NaBiSeTe [P3m1, no. 156]; PBEsol; ρ 5.258 g/cm^3; mean nearest-neighbour (NN) spacing 2.890 Å; lattice parameter a 5.073 Å; cell length c 6.214 Å; mean Bi-site bond distance (CN = 4) 2.921 Å
SnBi [P63/mmc]; PBE; ρ 8.334 g/cm^3; mean nearest-neighbour (NN) spacing 3.201 Å; lattice parameter a 4.402 Å; cell length c 7.782 Å; shortest Bi nearest-neighbor distance 3.201 Å
Cd2SSe [P4/nmm, no. 129]; rev-vdW-DF2; ρ 6.391 g/cm^3; mean nearest-neighbour (NN) spacing 2.724 Å; lattice parameter a 3.953 Å; cell length c 11.17 Å; mean Cd-site bond distance (CN = 3) 2.767 Å
CsBaClBr2 [P4/mmm, no. 123]; PBE; ρ 3.184 g/cm^3; mean nearest-neighbour (NN) spacing 3.346 Å; lattice parameter a 6.362 Å; cell length c 5.997 Å; mean Ba-site bond distance (CN = 6) 3.120 Å